crystal & symmetry & theory & electron effective mass m* [m_0] \\
\hline
Br$_2$Cl$_4$Cs$_2$Te & #139 & r²SCAN & 0.59 \\
FH$_2$K$_3$ & #139 & r²SCAN & 1.23 \\
CaO$_6$SeSn & #149 & PBEsol+D3 & 0.46 \\
FLiO$_4$SZn & #15 & GGA-PBEsol & 0.53 \\